melt-quenched amorphous Si0.64Y0.36O1.82 by r2SCAN with HSE06's shift (remark: a learned potential made the glass) => computed optical band gap E_g from the Tauc plot 6.47 eV, n(633 nm) 1.670
amorphous Ge11Se66Te23 by r2SCAN with HSE06's shift (remark: a learned potential made the glass; this method failed a lab check: Tauc gap, between like materials) => computed optical band gap E_g from the Tauc plot 1.09 eV